Calculated properties

Compound & Symmetry & System & Method & Remark & Heat of formation [eV/atom] & measured \\
\hline
Rb$_{3}$Bi$_{2}$ & C2/c & - & PBE & - & -0.33 & - \\
Ru$_{4}$CSi$_{3}$ & R3 & - & PBEsol & - & -0.27 & - \\
Lu$_{2}$Co$_{3}$Si$_{5}$ & Ibam & - & PET-OMat-S (machine-learned potential) & - & -0.76 & - \\
InGaAlN$_{3}$ & Imm2 & - & SCAN & doubtful: it includes the strain energy of another functional's geometry & -0.70 & - \\
BiSbTe$_{3}$ & Cm & Cm-ordered, unlike-pair fraction 41% & LAK & doubtful: it includes the strain energy of another functional's geometry & -0.05 & - \\
Na$_{2}$YTe$_{2}$F & Cmmm & - & r2SCAN & - & -1.92 & - \\
In6Se & R-3m & - & r2SCAN & - & -0.08 & - \\
SrWO$_{4}$ & I4$_{1}$/amd & - & LDA & doubtful: it includes the strain energy of another functional's geometry & -2.89 & SrWO4 (tetragonal, I41/a): formation enthalpy = -1639.7 kJ/mol (298 K) \\